Simulation summary

An O atom (bonded to 1 In and 2 Ga at 1.84 to 2.18 Å) (the lower in coupling of 2 such) in reduced-density amorphous InGaZnO4 (ρ = 5.53 g cm⁻³) (defect-free quenched configuration #4) was studied in LAK on r2SCAN geometries (remark: such values missed their lab check; a learned potential made the glass), where its electric quadrupole coupling constant C_Q of the O-17 nucleus equals 4.93 MHz.